Crystal; Space group; Case; Theory; Remark; Result
tetragonal Ga2Zn3Ge3N8; No. 81; neutral Ge monovacancy (site 2 of 2), 32-atom supercell, elemental reference states; r²SCAN; -; defect formation energy 7.5 eV
stannite HgCu2GeS4; -; Se replacing Cu, 1 of 8 replaced; r²SCAN; doubtful; "net spin moment of the cell 0.333 μB; largest spin moment on one atom 0.095 μB"
orthorhombic NiFe3Mn4Ge4; No. 44; -; HSE06; -; calculated band gap 0.0 eV
wolframite-type VFeO4; -; (001) facet, t_film = 4.8 Å; PBEsol+U; "not the ground state; doubtful: it includes the strain energy of another functional's geometry"; surface energy 1.0 J/m²
tetragonal CuY2Ca; No. 123; Zn replacing Cu, 1 of 8 replaced; r2SCAN+SOC; -; density of states within about 0.4 eV of the Fermi level 1.033 states/eV per atom
hexagonal Ca3BSbO3; No. 194; P replacing O, 1 of 18 replaced; PBEsol; -; "net spin moment of the cell 0.959 μB; largest spin moment on one atom 0.120 μB"
orthorhombic Fe5B2; No. 65; (100) facet, t_film = 5.8 Å; PBEsol; -; work function 4.6 eV
trigonal W3TaS2Se6; No. 156; -; LAK; -; density of states within about 0.4 eV of the Fermi level 0.184 states/eV per atom
monoclinic CuI2Br; No. 11; (110) facet, t_film = 11.2 Å; r2SCAN+D3(BJ)-ATM; doubtful: a missing or small moment may come from starting with too little spin, or none; work function 6.3 eV
tetragonal In3NP2; No. 119; Te replacing P, 1 of 10 replaced; r²SCAN; -; "lattice constant a 3.997 Å; lattice constant c 16.92 Å; mean distance from the doped site to its 4 nearest neighbours 2.815 Å; change in volume per atom 2.757 %"
monoclinic Cu5CoY6; No. 12; Au replacing Cu (site 2 of 3), 1 of 10 replaced; r²SCAN; -; density of states within about 0.4 eV of the Fermi level 0.659 states/eV per atom
orthorhombic InBaP; No. 62; Sb replacing P, 1 of 8 replaced; GAM; -; density of states within about 0.4 eV of the Fermi level 0.193 states/eV per atom
monoclinic Zn5CuHf6; No. 12; neutral Zn monovacancy (site 3 of 3), 24-atom simulation cell; HSE03; -; density of states within about 0.4 eV of the Fermi level 0.656 states/eV per atom
trigonal MoN; No. 156; Bi replacing Mo, 1 of 18 replaced; HSEsol; -; density of states within about 0.4 eV of the Fermi level 0.400 states/eV per atom
Ti6Bi2N; -; (0001) film, about 14 Å thick (on the ordered crystal's own axes), with As for the outermost Bi; PBEsol; -; "density of states within about 0.2 eV of the Fermi level 1.246 states/eV per atom; spin polarisation near the Fermi level -2.01 %; largest spin moment on one atom 0.426 μB"
rhombohedral TaS2; No. 166; Sc replacing Ta, 14.3% Sc doping; r2SCAN+D3(BJ); doubtful: the cells may differ in a second way, such as a distortion that only some of them made, so their differences needn't come from the stated change; density of states within about 0.4 eV of the Fermi level 0.304 states/eV per atom
RuRhAl12; Amm2; -; r2SCAN+SOC; -; density of states within about 0.4 eV of the Fermi level 0.290 states/eV per atom
Y8As3Te4S; R-3m; -; PET-OMat-S (machine-learned potential); -; bulk modulus 67 GPa
tetragonal PtCoFe9Mn; No. 99; Ag replacing Fe (site 2 of 6), 1 of 18 replaced; r2SCAN+rVV10; doubtful; net spin moment of the cell 59.85 μB
TaIr; Pmma; Co substituting for Ir (site 2 of 2), 1 in 12; PBEsol; -; substitution energy 1.0 eV
triclinic CuBaN; No. 2; neutral N monovacancy (site 2 of 2), 36-atom supercell, elemental reference states; HSE06; -; defect formation energy 1.8 eV
monoclinic ordered Ag4Al0.5Ga2.5; No. 6; -; BEEF-vdW; doubtful: it includes the strain energy of another functional's geometry; energy of formation 0.0 eV per atom
tetragonal Mo2MgSi2; No. 127; -; r²SCAN; -; "lattice constant a 6.607 Å; lattice constant c 3.323 Å"
monoclinic Fe2AsPSe2; No. 4; -; HSE06; -; mean electron mass 3.41 electron masses
hexagonal AlPdMg2; No. 194; (0001) facet, t_film = 4.3 Å; r²SCAN; -; "mean distance to the nearest neighbour 2.641 Å; distance between the film's outermost nuclei 2.748 Å; shortest distance between two atoms 2.533 Å"
tetragonal Ag4Au5Ge; No. 123; (101) facet, t_film = 5.7 Å; PBEsol; -; surface energy 1.0 J/m²
orthorhombic In3Sc2YN6; No. 25; neutral In monovacancy (site 3 of 3), 24-atom simulation cell; r²SCAN; doubtful: the moment doesn't fit the electron count, so bands are partly filled on this k-mesh; "net spin moment of the cell 2.844 μB; largest spin moment on one atom 0.381 μB"
monoclinic SnZnAsSb; No. 9; In replacing Sn, 1 of 8 replaced; HSE06; -; "calculated widest gap near the Fermi level 0.403 eV; calculated gap between filled and empty levels 0.000 eV"
tetragonal Mg4Ca3; No. 139; -; MEAM (force field); doubtful: it relaxed to a cell whose proportions differ from the given one's by over 8%; volume 30 Å³ per atom
monoclinic Mo3W2S4Se6; No. 8; free-standing 2D crystal, 1 ML; vdW-DF2; -; electron affinity 4.3 eV
tetragonal Al5Pt4Rh; No. 83; (110) facet, t_film = 14.3 Å; PBEsol; -; density of states within about 0.2 eV of the Fermi level 0.420 states/eV per atom
Y8P3S4; C2/m; neutral Y vacancy (next to 2 P and 3 S), 30-atom cell, from the pure elements; HSE06; doubtful: it includes the strain energy of another functional's geometry; defect formation energy 2.8 eV